Computed values

TaTi3N2 (Cmcm) | DFT-r2SCAN | magnetization M 0.00 μB per atom
TiAu3Te4 (P-43m) | r²SCAN+rVV10 | magnetization M 0.00 μB per atom
YGa15Al16As32 (I-42m) | r²SCANh | magnetization M 0.00 μB per atom
Ti2RuIr (Fm-3m) | r²SCAN+rVV10 (remark: the magnetic order is undecided) | magnetization M 0.03 μB per atom
SnTb3Te2 (C2/c) | r²SCAN+rVV10 (remark: 4f moments left out) | magnetization M 0.00 μB per atom
VTa7Ga8F48 (P1) | DFT-r2SCAN | magnetization M 0.03 μB per atom
Rh2Ca2Sb (C2/c) | r²SCAN+rVV10 | magnetization M 0.00 μB per atom
NiTa2Se5 (Cmcm) | r²SCAN+rVV10 | magnetization M 0.00 μB per atom
TcBe16Sn15As32 (P-4) | DFT-r2SCAN (remark: the magnetic order is undecided) | magnetization M 0.02 μB per atom
MoTi4Ge3 (I4/mcm) | DFT-r2SCAN | magnetization M 0.00 μB per atom
Ba24Cr7MoO48 (Cm) | DFT-r2SCAN | magnetization M 0.00 μB per atom
AlPr2Te (Cmcm) | DFT-r2SCAN (remark: 4f moments left out) | magnetization M 0.00 μB per atom
Y3RuCu2 (P4/mmm) | DFT-r2SCAN | magnetization M 0.00 μB per atom
NiLaLi (Cmcm) | DFT-r2SCAN | magnetization M 0.00 μB per atom
CuAu-ordered Ga0.5Al0.5As | DFT-HSE06 | magnetization M 0.00 μB per atom
cubic Na3PSe4 | DFT-r2SCAN | magnetization M 0.00 μB per atom